At the PBEsol level, CoNiAgAl3 intermetallic (space group I4/mmm) shows an enthalpy of formation of -0.44 eV atom⁻¹.
At the PBEsol level, the (110) surface of Zr4MnRh3 (space group P4/mmm) (11.4 Å film) shows a work function of 4.04 eV.
At the HSE06+D3(BJ) level, Ti2CF2 MXene shows a calculated band gap Eg of 0.00 eV.
According to HSE06, LiPbTeF (space group P4/nmm) has a lattice parameter along the a axis of 4.273 Å, a c of 9.646 Å, a D_calc of 6.803 g cm⁻³, a mean nearest-neighbor separation of 2.669 Å and an average bond length from Li to its 8 closest atoms of 2.892 Å.